Calculated properties

[ωB97M-V//r2SCAN+rVV10 with a CCSD(T) cluster correction] Ge(001)-(2×1):H, reaction SiCl2(g) + H* → SiHCl2* (insertion in a surface bond) at a surface Ge atom, lateral cell area of 2.56 nm² (remark: not checked against measurements): adsorption energy before reaction (negative if bound) = -0.58 eV, reaction energy (from the separated reactants to the product) = -2.13 eV